Computed values

At the SG4 level, orthorhombic CuInSb in Fmmm, #69 shows a near-Fermi-level density of states (DOS, window half-width ≈ 0.2 eV) of 0.371 states/eV per atom.
At the HSE06 level, hexagonal ZrMoS₂Te₂ in P-6m2, #187 shows a near-Fermi-level density of states (DOS, window half-width ≈ 0.2 eV) of 0.380 states/eV per atom and a maximum local spin moment of 0.002 μ_B.
At the r2SCAN+rVV10 level, hexagonal FeNiP in P-62m, #189 (strained +1.8% in shear between [11-20] and [0001]) shows a near-Fermi-level density of states (DOS, window half-width ≈ 0.2 eV) of 0.620 states/eV per atom, a spin polarization near E_F of -38.22 %, a maximum local spin moment of 2.325 μ_B, an E(ε) − E(0) of 0.988 meV per atom and a tangential stress of 1.654 GPa.
According to r²SCAN, SrCaAu2Zn in Imm2 has a near-Fermi-level density of states (DOS, window half-width ≈ 0.2 eV) of 0.418 states/eV per atom.
At the r²SCAN level, tetragonal Ni₄GeSi in P4/mmm, #123 (remark: doubtful) shows a near-Fermi-level density of states (DOS, window half-width ≈ 0.2 eV) of 0.412 states/eV per atom.
According to PBEsol, SrCu3Zn2 in P6/mmm (on the lattice of SrRh3Zn2) has a near-Fermi-level density of states (DOS, window half-width ≈ 0.2 eV) of 0.358 states/eV per atom, an orientationally averaged unscreened plasma frequency of 6.464 eV, an in-plane Drude plasma frequency of 5.353 eV, an intraband plasma energy for polarisation parallel to the c axis of 8.248 eV, a (ρλ)_avg over directions of 10.93 10⁻¹⁶ Ω m² and a product of resistivity and electron mean free path in the ab plane of 14.81 10⁻¹⁶ Ω m².
According to HSE06, tetragonal LaFeGa₅ in P4/mmm, #123 (remark: not the ground state; doubtful) has a near-Fermi-level density of states (DOS, window half-width ≈ 0.2 eV) of 0.333 states/eV per atom, an isotropic shear modulus μ (Hill approximation) of 57.28 GPa, an isotropic Young's modulus in the Voigt–Reuss–Hill (VRH) scheme of 140.9 GPa, a single-crystal elastic constant C11 of 169.2 GPa, a single-crystal elastic constant C12 of 36.07 GPa and a single-crystal elastic constant C13 of 53.50 GPa.
At the PBEsol level, gamma′-Ni₄N (+2.4% biaxial (001) strain at constant perpendicular cell length) shows a near-Fermi-level density of states (DOS, window half-width ≈ 0.2 eV) of 1.705 states/eV per atom, a spin polarization near E_F of -51.87 %, a maximum local spin moment of 0.690 μ_B, an E(ε) − E(0) of 18.61 meV per atom and a ⟨σ_∥⟩ (tension positive) of 11.51 GPa.